Computed values

Within rev-vdW-DF2, In in place of one Cu atom 4.1 Å below the Cu(111) surface (remark: this method missed its lab check on pure metals) is found to have an E_subst for In replacing Cu, with μ(In) = E(InH3, gas) − (3/2)E(H2, gas) and μ(Cu) = E(solid Cu) per atom of -1.66 eV. Within PBEsol ΔSCF on r2SCAN+rVV10 geometries, a Cl atom (in Cl2Hf; bonded to Hf, and to Zn of the surface; one of 2 alike) of the adsorbed product of the step HfCl3* → HfCl2* + Cl* (earlier: HfCl4 dissociates at its bond to Cl) on wurtzite (B4) ZnO with a bare (10-10) surface (adsorbate coverage of 0.75 per nm²) (remark: not checked against measurements; the product may have lower forms) is found to have a Cl 2p3/2 BE shift (reference: Cl attached to Hf in HfCl4 vapor) of -2.05 eV. Within ωB97M-V without VV10//ωB97X-D3(BJ), gaseous Ru(CO)4(OH2) (name: aquatetracarbonylruthenium) is found to have a permanent electric dipole moment of 4.40 D. Within HSE06 on r2SCAN geometries, a Ga atom (bonded to 5 O; 3.72 Å from the defect) at an O vacancy (charge 0; the missing O was bonded to 1 In and 2 Ga; nearest metals Ga at 1.6 Å, In at 1.7 Å, Ga at 2.5 Å, Zn at 3.0 Å and Ga at 3.5 Å) in underdense amorphous InGaZnO4 of density 5.53 g/cm³ (remark: such values missed their lab check; a learned potential made the glass) is found to have a ⁷¹Ga QCC (C_Q) of -19.5 MHz. dissociative electron capture by gaseous RhCl2Br to give RhCl2 + Br⁻ was studied in PBE0-D3(BJ)//ωB97X-D3(BJ) (remark: not checked against measurements; a ground state's spin is unsure), where its thermodynamic threshold energy at 0 K equals -1.68 eV. a perovskite superlattice with SrTiO3 and SrHfO3 layered parallel to the (111) plane (2 and 2 cation planes in turn, stress-free, space group Pc, pseudocubic axes a ≤ b ≤ c) was studied in DFT (LDA) (remark: the same calculation in r2SCAN+rVV10 missed its lab check; omits the quantum motion that keeps real SrTiO3 non-polar), where its polar soft-mode frequency ω_SM along a equals 107 cm⁻¹, its ω_soft (E ∥ b) equals 94 cm⁻¹, its soft-mode frequency (E ∥ c) equals 94 cm⁻¹, its ratio of the soft-mode dielectric strength to the ionic permittivity along a equals 0.15, its fraction of the b-axis ionic permittivity due to the soft mode equals 0.13 and its relative weight of the soft mode in the phonon part of the permittivity (E ∥ c) equals 0.13. Within G0W0 from r2SCAN + r2SCAN relaxation energies, interstitial Ti in zinc-blende AlP (space group F-43m) (remark: a lower state may be missing; less sure for a partly filled d or f shell; a charge may not be stable; an unsure finite-size correction; not converged with the cell's size; not checked against measurements) is found to have a (4+/3+) charge transition level above the VBM of 0.30 eV. the gas-phase reaction V(OtBu)4 + NH3 → V(NH2)(OtBu)3 + tBuOH was studied in r2SCAN-D4//PBE0-D3(BJ) (remark: not checked against measurements; the barrier from the reactants' complex may be much higher), where its enthalpy of activation at 298 K (one step, relative to separated reactants) equals 75.1 kJ/mol. Within DFT-r2SCAN, a N atom occupying an O lattice site adjacent to a Ti atom occupying a Hf lattice site in o-hafnium oxide (space group Pca21) (minimum-energy configuration at every charge state) (remark: not checked against measurements) is found to have a lowest of the three principal elastic dipole components, charge +1, Fermi level pinned to the VBM (positive = lattice dilation) of -5.6 eV, a P_2 (principal elastic dipole components ordered P_1 ≤ P_2 ≤ P_3, positive = expansive), q = +1, E_F = E_VBM of -0.9 eV and a highest principal component of the elastic dipole tensor, P_max (charge state +1, Fermi level at the valence band maximum, positive for expansion of the host) of 3.1 eV. A Cl atom (bonded to Al of the surface; Cl-surface Al 2.18 Å) of the adsorbed product of the step MoO2Cl* → MoO2* + Cl* (earlier: MoO2Cl2 dissociates at its bond to Cl) on bare Al(111) surface (adsorbate coverage of 0.91 per nm²) was studied in RPBE ΔSCF on r2SCAN+rVV10 geometries (remark: not checked against measurements; the product may have lower forms), where its Cl 2p3/2 core-level shift (CLS) from Cl bound to Mo in gas-phase MoO2Cl2 after conversion to the vacuum scale by adding the adsorbate-free surface's work function equals -4.35 eV. wz-Ga0.75Sc0.25N with a cation-site Gd concentration of 16.7% (zero pressure, one Ga28Sc12Gd8N48 SQS) was studied in DFT-HSE06 (remark: the same calculation in r2SCAN+rVV10 missed its lab check), where its ε_∞,⊥ equals 5.62 and its ε_∞ parallel to c equals 5.74. S-decorated O vacancy near the interface of amorphous HfO2 on amorphous In3GaZn2O8 (within non-crystalline HfO2, 0.1 Å from interface no. 1) was studied in DFT-HSE06 (remark: one site in one model; not checked against measurements), where its energy required to remove the S atom to a free neutral atom at fixed defect charge 0 equals 4.74 eV.